DFT results

Task: estimate the r2SCAN ΔSCF on r2SCAN+rVV10 geometries result for an N atom (in C6H17HfN2O; bonded to 2 C and Hf, and to Ga of the surface) of the adsorbed product of the step O-Hf(NEtMe)3* + H2O → O-Hf(NEtMe)2(OH)* + HNEtMe (earlier: Hf(NEtMe)4 binds at O-H and loses NEtMe as HNEtMe) on amorphous InGaZnO4 with 6.9 OH per nm² (coverage 0.86 per nm²) (remark: its lab check passed, but had no case like this; one small patch, and a learned potential made the glass; the surface is metastable, as it has a lower form; the product may have lower forms).
Answer: core-level N 1s binding energy (from the vacuum level of the adsorbate-free surface, calibrated to one measured line) 402.89 eV

Q: What does RPBE ΔSCF on r2SCAN+rVV10 geometries give for a surface N atom (bonded to 4 Ta, and to Si of the adsorbate; 0.3 Å above the adsorbate-free surface's top heavy atom) beside intact adsorbed SiH2Cl2 on clean, distorted cubic TaN(100) surface (surface coverage 0.65 nm⁻²) (remark: its lab check passed, but had no case like this; the thin slab distorts; the surface is metastable, as it has a lower form; the slab is probably too thin, so it may be 0.4 eV off; at best metastable, as a reacted form is lower)?
A: The core-level N 1s binding energy (from the Fermi level, calibrated to one measured line) is 398.35 eV and the core-level N 1s binding-energy shift (relative to the substrate's own line) is -0.10 eV.